Computed values

monolayer Mo0.75W0.25Se2 stacked on monolayer PtTeSe was studied in HSE06 with r²SCAN's spin-orbit shift, where its calculated band gap of PtTeSe equals 1.13 eV and its calculated band gap of Mo0.75W0.25Se2 equals 1.78 eV. monolayer Mo0.75W0.25Se2 stacked on monolayer Sb2Te2Se was studied in HSE06 with r²SCAN's spin-orbit shift, where its calculated band gap of Sb2Te2Se equals 0.762 eV and its calculated band gap of Mo0.75W0.25Se2 equals 1.78 eV. Within HSE06 with r²SCAN's spin-orbit shift, monolayer MoO3 stacked on monolayer ZnPS3 (remark: unreliable, as it has next to no gap) is found to have a calculated band gap of ZnPS3 of 3.43 eV and a calculated band gap of MoO3 of 3.04 eV. Within HSE06 with r²SCAN's spin-orbit shift, monolayer BiTeI stacked on monolayer SiH is found to have a calculated band gap of SiH of 2.91 eV and a calculated band gap of BiTeI of 1.17 eV.